First-principles data

RPBE on rescaled PBEsol geometries predicts that a (311)-oriented surface of wolfram (space group No. 229) (stepped surface with (211) terraces, unreconstructed) (remark: not checked against measurements) has a surface energy of 3.52 J/m2. Experiment gives W (Im-3m) a mean surface energy of 2.9 J/m² (crystal-vapor). PBEsol on r2SCAN+rVV10 geometries gives a slab model of the monoclinic Hf₀.₅Zr₀.₅O₂ (110) surface (P21/c, free-standing, 8 cation layers) (3 HCl adsorbed on each side of the slab per 38 Å² cell, alternating Hf and Zr cation planes) (remark: not checked against measurements) a surface energy (mean of both faces, relative to the crystal and free HCl at 0 K) of -0.28 J/m2, an energy relative to the bulk monoclinic (P21/c) phase and free HCl at 0 K of -83.7 meV per cation, an energy of the crystal that it was cut from relative to the bulk monoclinic (P21/c) phase of 0.1 meV per cation and an energy change from the bare film (per HCl taken up, negative if favorable) of -1.376 eV. LDA on rescaled PBEsol geometries gives the (3 1̄ 1)-oriented surface of cobalt metal (space group No. 225) (stepped surface with (100) terraces, unreconstructed) (remark: not checked against measurements) a surface energy of 3.24 J/m2. r2SCAN on r2SCAN+rVV10 geometries gives a free-standing (211) film of 5 cation layers cut from antipolar orthorhombic (Pbca) HfO2 (indexed on a 10.0 × 5.2 × 5.0 Å cell, with 4 × (O replaced by 2 F) on each face per 89 Å² cell) (remark: not checked against measurements) a surface energy (mean of both faces, relative to the crystal and free HF and H2O at 0 K) of -0.19 J/m2, an energy relative to the bulk monoclinic (P21/c) phase and free HF and H2O at 0 K of -8.9 meV per cation, an energy of the crystal that it was cut from relative to the bulk monoclinic (P21/c) phase of 44.1 meV per cation, an energy change from the bare film (per O replaced by 2 F, taking up HF and giving off H2O, negative if favorable) of -2.187 eV and a magnitude of the difference between its faces' vacuum levels of 0.00 eV.